amorphous HfO2 with 6.7×10¹⁴ OH/cm², reaction O-H* + Hf(NO3)4 → O-Hf(NO3)3* + HNO3 at a full inhibitor layer of butanethiol (bound by BuSH + OH* → C4H9S* + H2O; 3.3 per nm²), less one molecule per cell,, 1.19 nm² periodic slab, gas held at 10 Pa by transition-state theory on r²SCAN+rVV10 (remark: not checked against measurements; a higher saddle may lie on the way; an unconfirmed saddle; one patch of a glass that a learned potential made; with estimated vibrations) -> k_B T² d ln k/dT for the reaction from the adsorbed state at 250 °C 0.48 eV, log10 of the first-order pre-exponential factor for reaction of the adsorbed species in s⁻¹ at 250 °C 13.1, log10 of the first-order rate constant for reaction of the adsorbed species, in s⁻¹, at 250 °C 8.4, log10 of the reaction probability at 250 °C 0.0
a-Si3N4 with 4.3 NH2/nm² and 4.3 NH/nm², reaction N-H* + HfCl4 → N-HfCl3* + HCl at a full inhibitor layer of pinacolborane (bound by HBpin + H* → BC6H12O2* + H2; 1.7 per nm²), less one molecule per cell,, 1.16 nm² periodic slab, gas held at 10 Pa by transition-state theory on r²SCAN+rVV10 (remark: not checked against measurements; its edge-sharing tetrahedra may be unusually reactive; one patch of a glass that a learned potential made; the slab has a lower form; with estimated vibrations) -> k_B T² d ln k/dT for the reaction from the adsorbed state at 250 °C 0.82 eV, log10 of the first-order pre-exponential factor for reaction of the adsorbed species in s⁻¹ at 250 °C 13.1, log10 of the first-order rate constant for reaction of the adsorbed species, in s⁻¹, at 250 °C 5.2, log10(k_−1/s⁻¹) for the reverse step at 250 °C 11.1, Arrhenius activation energy for desorption of the gaseous product at 250 °C 0.52 eV, log10(ν_des / s⁻¹) of the gaseous product at 250 °C 15.8
clean TiN(100) surface, reaction MoCl5 → MoCl4* + Cl* at a full inhibitor layer of pyridine (bound by pyridine → C5H4N* + ½ H2; 4.5 per nm²), 1.78 nm² periodic slab, gas held at 10 Pa by transition-state theory on optB88-vdW//r²SCAN+rVV10 (remark: not checked against measurements; each molecule is taken to wait as the bound ion; from a constrained structure, not a true saddle; its electronic state is in doubt; the adsorbed precursor is ionized, so this holds only at about one per cell; the top may be a constrained point on the way into the layer; with estimated vibrations) -> k_B T² d ln k/dT for the reaction from the adsorbed state at 400 °C 0.58 eV
bare W(110), reaction C4H9S* + H2O → BuSH + OH* at a full inhibitor layer of butanethiol (bound by BuSH → C4H9S* + ½ H2; 6.1 per nm²), 1.48 nm² cell, gas at 10 Pa by transition-state theory on r²SCAN+rVV10 (remark: this method missed its lab check on layers' densities and losses; includes a rearrangement of the surface) -> k_B T² d ln k/dT for the reaction from the adsorbed state at 250 °C 0.39 eV, log10 of the first-order pre-exponential factor for reaction of the adsorbed species in s⁻¹ at 250 °C 12.3, log10 of the first-order rate constant for reaction of the adsorbed species, in s⁻¹, at 250 °C 8.5
clean Cu(111), reaction Ru(tmm)(CO)3 → Ru(tmm)(CO)2* + CO* (Ru(tmm)(CO)3 = tricarbonyl(trimethylenemethane)ruthenium) at a full inhibitor layer of imidazole (bound by imidazole → C3H3N2* + ½ H2; 6.1 per nm²), 1.48 nm² periodic slab, gas held at 10 Pa by transition-state theory on rev-vdW-DF2//r²SCAN+rVV10 (remark: not checked against measurements; a higher saddle may lie on the way; a surface atom is drawn up, over an unknown barrier; from a constrained structure, not a true saddle; with estimated vibrations) -> k_B T² d ln k/dT for the reaction from the adsorbed state at 250 °C 2.57 eV, log10 of the first-order rate constant for reaction of the adsorbed species, in s⁻¹, at 250 °C -12.2, log₁₀ of the forward reaction rate per surface site (s⁻¹) at 250 °C, back reaction ignored -22.9
bare Ru(0001), reaction Ru(EtCp)2 → C14H17Ru* + H* (by C-H scission; Ru(EtCp)2 = bis(ethylcyclopentadienyl)ruthenium) at a full inhibitor layer of 1-hexene (bound by BuCHCH2 → C6H11* + ½ H2; 4.4 per nm²), 1.57 nm² cell, gas at 10 Pa by transition-state theory on r²SCAN+rVV10 (remark: not checked against measurements; with estimated vibrations) -> k_B T² d ln k/dT for the reaction from the adsorbed state at 250 °C 1.58 eV, log10 of the first-order pre-exponential factor for reaction of the adsorbed species in s⁻¹ at 250 °C 12.8, log10 of the first-order rate constant for reaction of the adsorbed species, in s⁻¹, at 250 °C -2.4, log10(k_−1/s⁻¹) for the reverse step at 250 °C 6.3, log10 of the reaction probability at 250 °C -15.1
amorphous Al2O3 with 7.2 OH per nm², reaction Mo(CO)6 → Mo(CO)5* + CO at a full inhibitor layer of trimethoxy(phenyl)silane (bound by SiPh(OMe)3 + H* → SiC8H11O2* + CH4O; 1.8 per nm²), less one molecule per cell,, 1.11 nm² cell, gas at 10 Pa by transition-state theory on HSE06-D3(BJ)//r²SCAN+rVV10 (remark: not checked against measurements; one patch of a glass that a learned potential made; the slab has a lower form; with estimated vibrations) -> k_B T² d ln k/dT for the reaction from the adsorbed state at 250 °C 1.31 eV, log10 of the first-order rate constant for reaction of the adsorbed species, in s⁻¹, at 250 °C 0.5, log10(k_−1/s⁻¹) for the reverse step at 250 °C 7.0, log10 of the reaction probability at 250 °C -9.0
SiOCH model surface of methylated a-SiO2 (2.8 Si-CH3/nm², 1.4 OH/nm²), reaction O-H* + Ru(acac)2(CO)2 → O-Ru(acac)(CO)2* + Hacac (Ru(acac)2(CO)2 = bis(acetylacetonato)dicarbonylruthenium) at a full inhibitor layer of (dimethylamino)trimethylsilane (bound by SiMe3(NMe2) + H* → SiC3H9* + C2H7N; 0.7 per nm²), 1.45 nm² periodic slab, gas held at 10 Pa by transition-state theory on rev-vdW-DF2//r²SCAN+rVV10 (remark: not checked against measurements; from a constrained structure, not a true saddle; one patch of a glass that a learned potential made; the slab may have a lower form; the top may be a constrained point on the way into the layer; with estimated vibrations) -> k_B T² d ln k/dT for the reaction from the adsorbed state at 250 °C 1.73 eV, log10 of the first-order rate constant for reaction of the adsorbed species, in s⁻¹, at 250 °C -4.9, log10(k_−1/s⁻¹) for the reverse step at 250 °C 9.1, log10 of the reaction probability at 250 °C -16.4
amorphous WO3 with 4.1 OH/nm² (model of the native oxide on W), reaction O-H* + HfCl4 → O-HfCl3* + HCl at a full inhibitor layer of 3-hexyne (bound by hexyne + H* → C6H11*; 2.7 per nm²), 1.46 nm² periodic slab, gas held at 10 Pa by transition-state theory on HSE06-D3(BJ)//r²SCAN+rVV10 (remark: not checked against measurements; from a constrained structure, not a true saddle; one patch of a glass that a learned potential made; the products lie above the transition state; with estimated vibrations) -> k_B T² d ln k/dT for the reaction from the adsorbed state at 250 °C 1.20 eV, log10 of the first-order rate constant for reaction of the adsorbed species, in s⁻¹, at 250 °C 1.5, log10 of the reaction probability at 250 °C -10.8